- tetragonal Ag1 Cd1 Pd2 (I4/mmm): r2SCAN rigidity modulus 35 GPa, Young's modulus 97 GPa
- Co2VAl (Fm-3m): r2SCAN rigidity modulus 122 GPa, Young's modulus 306 GPa
- monoclinic Co3 Ge2 Na3 O10 (C2/m): r2SCAN rigidity modulus 72 GPa, Young's modulus 179 GPa
- CeGdNi2 (Amm2): r2SCAN rigidity modulus 16 GPa, Young's modulus 45 GPa
- KIrIn5 (P4/mmm): r2SCAN rigidity modulus 31 GPa, Young's modulus 77 GPa
- cubic Al3 Eu1 (Pm-3m): r2SCAN rigidity modulus 61.9 GPa, Young's modulus 141 GPa
- orthorhombic Al1 C4 Sc1 Ti2 (Immm): r2SCAN rigidity modulus 165 GPa, Young's modulus 395 GPa
- TiW3O8 (P1): r2SCAN rigidity modulus 116 GPa, Young's modulus 305 GPa